rock-salt BaO (Fm-3m), neutral O-site vacancy, O-rich
functional: r²SCAN
E_form: 5.82 eV

SrAlGe (P-6m2), neutral Al-site vacancy, Al-rich
functional: r²SCAN
E_form: 0.44 eV